Calculated properties

compound; symmetry; system; functional; remark; result
Nb₂WMoS₈; P6̄m2; +0.5% uniaxial strain along [11-20]; rev-vdW-DF2; doubtful; DOS within ~0.4 eV of EF 0.362 states/eV per atom
CdMnO2; R-3m; -; PBE; not the ground state; "a-axis length 3.264 angstrom; c lattice constant 16.11 angstrom; density 6.684 g/cm^3; mean nearest-neighbour (NN) spacing 2.273 angstrom; shortest Mn–neighbor distance in the first coordination shell 2.230 angstrom; largest Mn–ligand distance in the first coordination shell 2.230 angstrom"